Formula  Space group  Functional  Result
Ba3Zn5In2O11  F-43m  r²SCAN  mean Bader charge (Ba) 1.56 e; mean Bader charge (Zn) 1.24 e; mean Bader charge (In) 1.92 e; mean Bader charge (O) -1.34 e
Ta6Mn7  R-3m  r²SCAN  mean Bader charge (Ta) 0.43 e; mean Bader charge (Mn) -0.37 e
orthorhombic PrP3O9 (praseodymium metaphosphate)  No. 20  r²SCAN  mean Bader charge (Pr) 2.43 e; mean Bader charge (P) 3.89 e; mean Bader charge (O) -1.57 e
monoclinic MnAs2  No. 12  r²SCAN  mean Bader charge (Mn) 0.77 e; mean Bader charge (As) -0.38 e
tetragonal BaSr2Mg2  No. 127  r²SCAN  mean Bader charge (Ba) 0.88 e; mean Bader charge (Sr) 1.03 e; mean Bader charge (Mg) -1.47 e
Ga5Al2  C2/c  r²SCAN  mean Bader charge (Ga) -0.34 e; mean Bader charge (Al) 0.85 e
ZnBr2  I41/acd  r²SCAN+rVV10  mean Bader charge (Zn) 1.02 e; mean Bader charge (Br) -0.51 e
Zr2Ag3Au2  Cmmm  r²SCAN  mean Bader charge (Zr) 1.40 e; mean Bader charge (Ag) -0.30 e; mean Bader charge (Au) -0.95 e
rhombohedral CaCr4S8  No. 166  r²SCAN  mean Bader charge (Ca) 1.56 e; mean Bader charge (Cr) 1.40 e; mean Bader charge (S) -0.90 e
PdPt9Sn2  P4/mmm  r²SCAN  mean Bader charge (Pd) 0.16 e; mean Bader charge (Pt) -0.30 e; mean Bader charge (Sn) 1.27 e
monoclinic La3Au2In4  No. 12  r²SCAN  mean Bader charge (La) 1.47 e; mean Bader charge (Au) -1.35 e; mean Bader charge (In) -0.43 e
Zr2CSb  P63/mmc  r²SCAN  mean Bader charge (Zr) 1.65 e; mean Bader charge (C) -2.21 e; mean Bader charge (Sb) -1.09 e
orthorhombic Y4CuAu3  No. 25  r²SCAN  mean Bader charge (Y) 1.68 e; mean Bader charge (Cu) -1.32 e; mean Bader charge (Au) -1.81 e
tetragonal Ca2Zn4SnGe3  No. 115  r²SCAN  mean Bader charge (Ca) 1.43 e; mean Bader charge (Zn) 0.02 e; mean Bader charge (Sn) -0.30 e; mean Bader charge (Ge) -0.88 e
Sc3Ru2Ag  P4/mmm  r²SCAN  mean Bader charge (Sc) 1.49 e; mean Bader charge (Ru) -1.69 e; mean Bader charge (Ag) -1.10 e
tetragonal PbCrF4  No. 140  r²SCAN+U  mean Bader charge (Pb) 1.65 e; mean Bader charge (Cr) 1.57 e; mean Bader charge (F) -0.80 e
tetragonal Rb2CuF6  No. 139  r²SCAN  mean Bader charge (Rb) 0.92 e; mean Bader charge (Cu) 1.81 e; mean Bader charge (F) -0.61 e
monoclinic Ti3Pd4Zn2  No. 12  r²SCAN  mean Bader charge (Ti) 1.47 e; mean Bader charge (Pd) -1.01 e; mean Bader charge (Zn) -0.18 e
Hf2Zr2Pd  C2/m  r²SCAN  mean Bader charge (Hf) 0.25 e; mean Bader charge (Zr) 0.60 e; mean Bader charge (Pd) -1.71 e
Ra3Ti2O7  I4/mmm  r²SCAN  mean Bader charge (Ra) 1.59 e; mean Bader charge (Ti) 2.30 e; mean Bader charge (O) -1.34 e
tetragonal Hf5Ru4In  No. 123  r²SCAN  mean Bader charge (Hf) 1.45 e; mean Bader charge (Ru) -1.61 e; mean Bader charge (In) -0.83 e
monoclinic Zr2TeS3  No. 12  r²SCAN+rVV10  mean Bader charge (Zr) 2.08 e; mean Bader charge (Te) -0.80 e; mean Bader charge (S) -1.12 e
tetragonal Y3CrPd12  No. 123  r²SCAN  mean Bader charge (Y) 1.74 e; mean Bader charge (Cr) 1.00 e; mean Bader charge (Pd) -0.52 e
tetragonal Y3Co2Au  No. 123  r²SCAN  mean Bader charge (Y) 1.51 e; mean Bader charge (Co) -1.47 e; mean Bader charge (Au) -1.59 e